With HSE06 hybrid DFT, we obtain for tetragonal Ti2HfNi (P4/mmm) a density of states within about 0.2 eV of the Fermi level of 0.712 states/eV per atom, a mean Fermi velocity of 3.100 10⁵ m/s, a shear modulus (Hill average) of 60.36 GPa, a Young's modulus (Hill average) of 157.3 GPa, an elastic constant C11 of 239.6 GPa and an elastic constant C12 of 78.78 GPa.
Calculations on tetragonal Ba2Mg (I4/mmm) (in the Ba2Al lattice) with HSE06 hybrid DFT yield a density of states within about 0.2 eV of the Fermi level of 0.997 states/eV per atom and a mean Fermi velocity of 4.109 10⁵ m/s.
Calculations on tetragonal Hf2NbSn (P4/mmm) with HSE06 hybrid DFT yield a density of states within about 0.2 eV of the Fermi level of 0.444 states/eV per atom, a mean Fermi velocity of 5.334 10⁵ m/s, a shear modulus (Hill average) of 59.19 GPa, a Young's modulus (Hill average) of 154.1 GPa, an elastic constant C11 of 177.3 GPa and an elastic constant C12 of 124.3 GPa.
Calculations on tetragonal Co4Al3Sn (P4/mmm) with PBEsol+SOC yield a density of states within about 0.2 eV of the Fermi level of 0.549 states/eV per atom.
Calculations on hexagonal MoVP (P-62m) with r2SCAN meta-GGA yield a density of states within about 0.2 eV of the Fermi level of 0.729 states/eV per atom.
With TM, we obtain for cubic Ru3Al (Fm-3m) a density of states within about 0.2 eV of the Fermi level of 0.842 states/eV per atom, a mean Fermi velocity of 2.414 10⁵ m/s, a spin polarisation near the Fermi level of -14.66 % and a largest spin moment on one atom of 0.948 μB.
With r2SCAN+SOC, we obtain for tetragonal ZrV2Al2 (P4/mbm) a density of states within about 0.2 eV of the Fermi level of 0.844 states/eV per atom.
Calculations on monoclinic Tl3InP2Bi2 (C2) with r2SCAN-L yield a density of states within about 0.2 eV of the Fermi level of 0.076 states/eV per atom.
With HSE06 hybrid DFT, we obtain for VWO5 (Amm2) a density of states within about 0.2 eV of the Fermi level of 0.015 states/eV per atom and a largest spin moment on one atom of 0.882 μB.
Calculations on tetragonal TaPt8 (I4/mmm) (+1.6% [100] uniaxial strain) with DFT-LDA yield a density of states within about 0.2 eV of the Fermi level of 0.869 states/eV per atom.
With r2SCAN meta-GGA, we obtain for tetragonal Cu3In (I4/mmm) a density of states within about 0.2 eV of the Fermi level of 0.264 states/eV per atom and a mean Fermi velocity of 12.87 10⁵ m/s.
With DFT-LDA, we obtain for rock-salt TiC (Fm-3m) (+1.5% strain along the [110] axis, no transverse cell relaxation) a density of states within about 0.2 eV of the Fermi level of 0.150 states/eV per atom, a mean Fermi velocity of 5.463 10⁵ m/s, an energy relative to the unstrained cell of 3.513 meV/atom and a uniaxial stress, positive in tension of 7.686 GPa.